r²SCAN, of the electrons alone, at long wavelengths predicts that defect chalcopyrite cadmium indium telluride has a birefringence of 0.008 and an optical index n of 2.909.